First-principles data

Task: estimate the DFT (r2SCAN) result for B-doped 4H-SiC (P6₃mc, 1.56% of Si sites substituted, 7.6×10²⁰ cm⁻³) (periodic array of neutral dopants, site beside 4 C (hexagonal), at the undoped r2SCAN lattice, site symmetry 3m) (remark: not checked against measurements; another form is close in energy, and other methods may prefer it).
Answer: mean B nearest-neighbour bond length 1.769 Å, shortest B nearest-neighbor distance 1.769 Å, longest first-neighbour distance around the boron atom 1.771 Å, magnitude of the B off-centring from the lattice site 0.00 Å, average first-shell distance around the replaced atom in the undoped lattice 1.888 Å and mean normal strain (ε_xx + ε_yy + ε_zz)/3 on freeing the cell -0.158 %

Task: estimate the DFT (r2SCAN) result for B-doped 4H-SiC (P6₃mc, 0.781% of C sites substituted, 3.8×10²⁰ cm⁻³) (periodic array of neutral dopants, site beside 4 Si (quasi-cubic), at the undoped r2SCAN lattice, site symmetry 3m) (remark: not checked against measurements; another form is close in energy, and other methods may prefer it).
Answer: mean B nearest-neighbour bond length 1.930 Å, shortest B nearest-neighbor distance 1.916 Å, longest first-neighbour distance around the boron atom 1.935 Å, magnitude of the B off-centring from the lattice site 0.01 Å, M_tot per dopant 0.51 Bohr magnetons and average first-shell distance around the replaced atom in the undoped lattice 1.887 Å

Q: What does DFT (r2SCAN) give for B-doped Si3Ge (P-4m2, 2.08% of Ge sites substituted, 2.5×10²⁰ cm⁻³) (ordered alloy phase, neutral dopant superlattice, r2SCAN cell parameters of the undoped host, -42m symmetry at the dopant) (remark: not checked against measurements)?
A: The mean B nearest-neighbour bond length is 2.087 Å, the magnitude of the B off-centring from the lattice site is 0.00 Å and the average first-shell distance around the replaced atom in the undoped lattice is 2.396 Å.

Task: estimate the DFT (r2SCAN) result for SiGe (F-43m) with a substitutional boron concentration of 1.5×10²¹ cm⁻³ (6.25% of the silicon sublattice) (ordered alloy phase, neutral dopant superlattice, r2SCAN cell parameters of the undoped host, -43m symmetry at the dopant) (remark: not checked against measurements).
Answer: mean B nearest-neighbour bond length 2.155 Å, magnitude of the B off-centring from the lattice site 0.00 Å and average first-shell distance around the replaced atom in the undoped lattice 2.402 Å